Relaxed structures from a DFT study of the reaction SiH3CH3* → SiH2CH3* + H* on Ni-terminated δ-Ni2Si(100) (axes b < a < c) precovered with 5.7 CO per nm²

They can include metastable forms and reference structures, such as a clean host or a free molecule. Learned potentials proposed many of the starting structures, and made any amorphous part.

A slab (C6Ni48O6Si24), relaxed in rev-vdW-DF2 with the first 32 atoms held:
84
Lattice="10.2355 0 0 -0.551 10.2207 0 0 0 25" pbc="T T F"
Ni 0.311 1.679 6
Ni 7.85 4.234 6
Ni 5.154 6.789 6
Ni 2.457 9.344 6
Ni 4.737 0.949 6.646
Ni 2.041 3.504 6.646
Ni 9.58 6.059 6.646
Ni 6.883 8.614 6.646
Si 9.008 0.055 6.872
Si 6.311 2.61 6.872
Si 3.615 5.165 6.872
Si 0.918 7.72 6.872
Si 2.542 1.332 7.232
Si -0.155 3.887 7.232
Si 7.384 6.443 7.232
Si 4.687 8.998 7.232
Ni 8.507 2.226 7.459
Ni 5.81 4.782 7.459
Ni 3.114 7.337 7.459
Ni 0.417 9.892 7.459
Ni 6.777 0.401 8.104
Ni 4.081 2.956 8.104
Ni 1.384 5.511 8.104
Ni 8.923 8.067 8.104
Ni 0.762 2.154 8.508
Ni 8.3 4.709 8.508
Ni 5.604 7.264 8.508
Ni 2.907 9.819 8.508
Ni 9.268 0.329 9.154
Ni 6.571 2.884 9.154
Ni 3.874 5.439 9.154
Ni 1.178 7.994 9.154
Si 5.006 1.23 9.301
Si 2.307 3.788 9.301
Si 9.84 6.344 9.32
Si 7.153 8.89 9.321
Si 8.747 2.491 9.735
Si 6.043 5.027 9.745
Si 3.365 7.591 9.735
Si 0.648 10.136 9.795
Ni 2.788 1.593 9.893
Ni 0.096 4.159 9.895
Ni 7.606 6.678 9.907
Ni 4.945 9.263 9.895
Ni 9.327 8.494 10.515
Ni 7.288 0.895 10.678
Ni 4.551 3.453 10.664
Ni 1.849 6.048 10.678
Ni 0.234 1.694 11.08
Ni 7.776 4.165 11.08
Ni 5.089 6.711 11.08
Ni 2.477 9.267 11.08
Ni 4.687 0.896 11.498
Ni 1.99 3.452 11.497
Ni 9.516 5.993 11.529
Ni 6.82 8.548 11.529
Si 6.217 2.502 12.143
Si 3.512 5.065 12.143
Si 2.472 1.26 12.173
Si 10.01 3.833 12.163
Si 7.333 6.389 12.209
Si 0.819 7.619 12.209
Si 4.637 8.925 12.163
Ni 0.356 9.828 12.218
Si 8.36 10.171 12.21
Ni 8.463 2.199 12.633
Ni 5.764 4.732 12.597
Ni 3.089 7.291 12.633
Ni 8.852 7.992 12.859
Ni 6.662 0.288 13.002
Ni 3.966 2.837 12.986
Ni 1.276 5.391 13.002
C 5.948 4.919 14.347
C 8.645 2.434 14.378
C 3.319 7.479 14.378
C 6.38 0.139 14.745
C 3.739 2.609 14.728
C 1.132 5.115 14.746
O 8.745 2.589 15.514
O 6.059 5.032 15.486
O 3.472 7.581 15.514
O 6.181 0.04 15.873
O 3.579 2.452 15.856
O 1.033 4.925 15.875
